Calculations on 2H-Ag with DFT-PBEsol yield a lowest optical phonon at the zone centre (negative if imaginary) of 72.78 cm⁻¹.
With CHGNet 0.3.0 (machine-learned potential), we obtain for marcasite RuP<sub>2</sub> (-1.5% isotropic strain within the (100) plane) a lowest optical phonon at the zone centre (negative if imaginary) of -119.4 cm⁻¹.
With PET-MAD-S 1.6 (machine-learned potential), we obtain for SrPtSb (#187) a lowest optical phonon at the zone centre (negative if imaginary) of 65.28 cm⁻¹.
With MACE-MPA-0 (machine-learned potential), we obtain for ordered Ba<sub>0.5</sub>Ca<sub>0.5</sub>O (#123) a lowest optical phonon at the zone centre (negative if imaginary) of -178.7 cm⁻¹.
With PET-MAD-S 1.6 (machine-learned potential), we obtain for ordered Hf<sub>0.75</sub>Zr<sub>0.25</sub>C (#123) a lowest optical phonon at the zone centre (negative if imaginary) of 101.4 cm⁻¹.
Calculations on ordered Sn<sub>0.5</sub>Ge<sub>0.25</sub>Si<sub>0.25</sub> (#6) with SevenNet-0 (machine-learned potential) yield a lowest optical phonon at the zone centre (negative if imaginary) of 38.54 cm⁻¹.
Calculations on Ge5Si3 (P3m1) (-2.4% uniaxial strain along [11-20], other dimensions held) with Tersoff (force field) yield a lowest optical phonon at the zone centre (negative if imaginary) of 79.12 cm⁻¹.
With DFT-PBEsol, we obtain for RbKS<sub>3</sub> (#36) (+3% [001] uniaxial strain, lateral dimensions fixed) a lowest optical phonon at the zone centre (negative if imaginary) of 48.86 cm⁻¹, a mean electronic relative permittivity of 4.069 and a long-wavelength refractive index (mean over directions) of 2.017.
With GFN1-xTB (tight binding), we obtain for Ga2Al3P4As (R3m) a lowest optical phonon at the zone centre (negative if imaginary) of 49.29 cm⁻¹.
With DFT-PBE, we obtain for cadmoselite (CdSe) a lowest optical phonon at the zone centre (negative if imaginary) of 34.41 cm⁻¹.
With PET-OMAD-S (machine-learned potential), we obtain for Y<sub>2</sub>Sc<sub>2</sub>AlN<sub>5</sub> (#12) a lowest optical phonon at the zone centre (negative if imaginary) of -53.66 cm⁻¹.
Calculations on InAlN2 (P3m1) (at 4.5 GPa) with PET-OMat-S (machine-learned potential) yield a lowest optical phonon at the zone centre (negative if imaginary) of 144.9 cm⁻¹.
With DFT (LDA), we obtain for B32 LiCd a lowest optical phonon at the zone centre (negative if imaginary) of 142.3 cm⁻¹.
Calculations on AuHg3 (Pm-3n) with PET-OMat-S (machine-learned potential) yield a lowest optical phonon at the zone centre (negative if imaginary) of -33.08 cm⁻¹.
Calculations on Zr6BiSb (P-6m2) with SevenNet-l3i5 (machine-learned potential) yield a lowest optical phonon at the zone centre (negative if imaginary) of 27.82 cm⁻¹.
With DFT-PBEsol, we obtain for TaP (#109) a lowest optical phonon at the zone centre (negative if imaginary) of 144.0 cm⁻¹.
Calculations on ordered Ge<sub>0.25</sub>Si<sub>0.75</sub> (#156) (+1.2% isotropic strain within the (0001) plane) with PET-OMat-S (machine-learned potential) yield a lowest optical phonon at the zone centre (negative if imaginary) of 93.33 cm⁻¹.
Calculations on MgAgZnPb (#216) with SevenNet-l3i5 (machine-learned potential) yield a lowest optical phonon at the zone centre (negative if imaginary) of 72.87 cm⁻¹.
With PBE+D3(BJ), we obtain for ordered Hg<sub>0.5</sub>Zn<sub>0.5</sub>Se (#156) a lowest optical phonon at the zone centre (negative if imaginary) of 26.12 cm⁻¹.
Calculations on PbGe2S3 (Immm) with MACE-MPA-0 (machine-learned potential) yield a lowest optical phonon at the zone centre (negative if imaginary) of -111.2 cm⁻¹.
Calculations on ordered Ga<sub>0.5</sub>Sc<sub>0.5</sub>N (#160) (in the unit cell of GaAlN<sub>2</sub>) with PET-OMat-S (machine-learned potential) yield a lowest optical phonon at the zone centre (negative if imaginary) of 89.97 cm⁻¹.
Calculations on Ga<sub>4</sub>PN<sub>3</sub> (#215) (at 5 GPa) with DFT-PBE yield a lowest optical phonon at the zone centre (negative if imaginary) of 147.8 cm⁻¹.
With r2SCAN+rVV10, we obtain for TiSiC<sub>2</sub> (#156) a lowest optical phonon at the zone centre (negative if imaginary) of 206.5 cm⁻¹.
Calculations on RuNi3GeSi3 (Pm) with PET-OMat-S (machine-learned potential) yield a lowest optical phonon at the zone centre (negative if imaginary) of 126.7 cm⁻¹.
Calculations on WGeSi (#8) with SevenNet-l3i5 (machine-learned potential) yield a lowest optical phonon at the zone centre (negative if imaginary) of 65.00 cm⁻¹.
Calculations on PtPd<sub>2</sub>NiSi<sub>4</sub> (#6) with SevenNet-0 (machine-learned potential) yield a lowest optical phonon at the zone centre (negative if imaginary) of 63.93 cm⁻¹.
Calculations on ordered W<sub>0.5</sub>Mo<sub>0.5</sub>O<sub>3</sub> (#38) (uniaxial strain ε = +3% along [010]) with DFT-PBE yield a lowest optical phonon at the zone centre (negative if imaginary) of 85.78 cm⁻¹, a mean electronic relative permittivity of 5.406 and a long-wavelength refractive index (mean over directions) of 2.325.
Calculations on B<sub>6</sub>N<sub>5</sub>P (#146) (-3.6% equibiaxial strain in (0001), other strain components zero) with DFT-PBEsol yield a lowest optical phonon at the zone centre (negative if imaginary) of 378.7 cm⁻¹, a mean electronic relative permittivity of 5.690, a long-wavelength refractive index (mean over directions) of 2.385 and a birefringence (extraordinary less ordinary index) of 0.092.
Calculations on L11 NiCu (#166) (at 1.5 GPa) with DFT-PBEsol yield a lowest optical phonon at the zone centre (negative if imaginary) of 139.4 cm⁻¹.
Calculations on cubic BN (uniaxial strain ε = +2.4% along [110]) with non-SCC DFTB (tight binding) yield a lowest optical phonon at the zone centre (negative if imaginary) of 772.8 cm⁻¹.
With PET-MAD-S 1.6 (machine-learned potential), we obtain for PtPdSi (#216) (uniaxial strain ε = -1.5% along [001]) a lowest optical phonon at the zone centre (negative if imaginary) of 167.2 cm⁻¹.
Calculations on ZrTa3Si4 (Pmm2) with PET-OMAD-S (machine-learned potential) yield a lowest optical phonon at the zone centre (negative if imaginary) of 21.99 cm⁻¹.